{"formula": "V2Se3", "sg": "C2/m", "xc": "DFT-HSE06", "calculated single-layer band gap [eV]": 0.66}
{"formula": "Sr5Ga6O14 (strontium gallium oxide)", "sg": "P21/c", "case": "Ga antisite on the Sr site (Ga_{Sr}), reduced coordinates (0.16, 0.09, 0.47), position 4e", "xc": "r²SCAN with HSE06 band edges", "unpaired electron count at charge +1": 0.00, "unpaired electron count at charge 0": 1, "unpaired electron count at charge -1": 0.00}